DFT results

compound, space group, theory, computed band gap [eV]
LaZn₁₀Al, I4₁/amd, r2SCAN meta-GGA, 0.00
ZnCoS₂, Pmc2₁, HSE06 hybrid DFT, 3.24
Ca₂PtH₂, I4/mmm, HSE06 hybrid DFT, 0.00
PtSn₂Se₆, R-3, HSE06+D3, 0.95
ThAu2Sn, Fm-3m, r2SCAN meta-GGA, 0.00
BaWO3F2, P21, HSE06 hybrid DFT, 5.08
2H delafossite copper aluminum dioxide, -, r2SCAN+rVV10, 2.27
thallium fluorosilicate, P-3m1, HSE06 hybrid DFT, 6.27